Simulation summary

| Compound | Space group | System | Theory | Near-Fermi-level density of states (DOS, window half-width ≈ 0.4 eV) [states/eV per atom] |
|---|---|---|---|---|
| Pt6TaHf2Sc3 | Cmmm, no. 65 | - | optB88-vdW | 0.828 |
| La2CuP2O | C2/m | -1% biaxial strain in the (001) plane | SOGGA | 0.164 |